TaMo [Cmmm] was studied in DFT (r2SCAN), where its volume equals 17 Å³ per atom.